Simulation summary

At the r2SCAN meta-GGA level, TaIr₃O₈ [R-3] shows a density of states within about 0.4 eV of the Fermi level of 0.398 states/eV per atom.
At the DFT (PBEsol) level, UMo₂ [Cmcm] shows a density of states within about 0.4 eV of the Fermi level of 1.878 states/eV per atom.